Calculated properties

Within r2SCAN with semicore states, an O atom (bonded to 1 In and 2 Ga at 1.82 to 2.25 Å) in amorphous InGaZnO4 (cooled at 270 K/ps) (defect-free, quenched sample 2) (remark: such values missed their lab check; a learned potential made the glass) is found to have a ¹⁷O quadrupolar coupling constant C_Q of 4.63 MHz.